Simulation summary

r²SCAN+rVV10 + transition-state theory with a kT/h prefactor gives an O vacancy near the a-Al2O3/c-In2O3(001) (bixbyite) interface (7.3 Å into the bixbyite In2O3 from interface 1, total charge 0, reaction: the O vacancy + H2 → 2 H on its cations) (remark: one path at one site in one model; an end point may not be fully relaxed; may include a change elsewhere in the stack; not checked against measurements) a log10 of the ZPE-corrected reverse rate constant in s⁻¹ at 125 °C of -3.0 and a log10 of the ZPE-corrected reverse rate constant in s⁻¹ at 400 °C of 3.7.
r²SCAN+rVV10 predicts that SiHMe3 adsorbed on dried amorphous SiO2, with strained, exposed Si and 1.4 free OH per nm² (undissociated, 0.69 molecules/nm²) (remark: this method missed its lab check; one small patch, and a learned potential made the glass; the surface is metastable, as it has a lower form; at best metastable, as a reacted form is lower in r2SCAN+rVV10) has an adsorption energy, defined as E(adsorbate/surface) − E(surface) − E(free adsorbate) of -0.61 eV.
r²SCAN+rVV10 predicts that single Zr adatom on a free-standing pristine 1H-MoTe2 monolayer (remark: this method missed its lab check; the top is a crossing of two electronic states) has a relative energy of the permeation transition state (reference: isolated atom) of -1.74 eV and an E_f of the penetration transition state (μ_Zr = bulk Zr) of 4.21 eV.
LAK on r²SCAN geometries predicts that heavily doped InGaZnO4 (R3m) in which 1.4×10²¹ tin atoms per cm³ replace 11.1% of the gallium atoms (periodically doped crystal, Ga and Zn segregated by layer, neutral dopants, cell held at the pristine r2SCAN size and shape, no spin-orbit interaction) (remark: the same calculation in HSE06 missed its lab check) has a calculated Eg(doped) − Eg(undoped), taken between host-like band edges of -0.128 eV.